harmonic transition-state theory on RPBE//rev-vdW-DF2 gives the reaction Ru(acac)2(CO)* → Ru(acac)(CO)* + acac* on Ru/Si-terminated CsCl-type RuSi(110) (acac: acetylacetonate) a 200 °C forward rate constant, log10(k/s⁻¹) of 8.1, a 300 °C forward rate constant, log10(k/s⁻¹) of 8.8, a 400 °C forward rate constant, log10(k/s⁻¹) of 9.4 and a log10 of the reverse rate coefficient in s⁻¹ per surface site at 300 °C, for unit coverages of the reacting species of 8.0.
harmonic transition-state theory on RPBE//rev-vdW-DF2 predicts that the reaction Al(CH3)3* + NiCl2* → Al(CH3)3Cl* + NiCl* on the Al/Ni-terminated NiAl(110) surface (remark: close to its periodic image, so may depend on the cell's size; a lower path, on which other bonds change too, may exist; only an estimate, as no saddle converged; further bonds break past the saddle) has a log10 k_fwd (s⁻¹ per site, unit coverages) at 200 °C of -1.2, a log10 k_fwd (s⁻¹ per site, unit coverages) at 300 °C of 1.0, a log10 k_fwd (s⁻¹ per site, unit coverages) at 400 °C of 2.6 and a log10 of the reverse rate coefficient in s⁻¹ per surface site at 300 °C, for unit coverages of the reacting species of 2.2.